1. In2(BF4)F (Cm): r2SCAN+rVV10 quadrupole coupling size (B) 0.391 MHz, highest NQR line (B) 0.204 MHz
2. Rb6CaBr8 (#148): r2SCAN+rVV10 quadrupole coupling size (Ca) 0.088 MHz, highest NQR line (Ca) 0.019 MHz
3. Ni2MnGa (#139): r2SCAN quadrupole coupling size (Mn) 1.82 MHz, highest NQR line (Mn) 0.546 MHz, field gradient Vzz (Ga) 0.83 ×10²¹ V/m², field gradient's asymmetry (Ga) 0.00, quadrupole coupling size (Ga) 3.42 MHz, highest NQR line (Ga) 1.71 MHz
4. KVHSe2O7 (P21/m): r2SCAN+U quadrupole coupling size (V) 9.94 MHz, highest NQR line (V) 2.13 MHz, field gradient Vzz (H) 0.52 ×10²¹ V/m², field gradient's asymmetry (H) 0.71, quadrupole coupling size (H) 0.036 MHz, highest NQR line (H) 0.033 MHz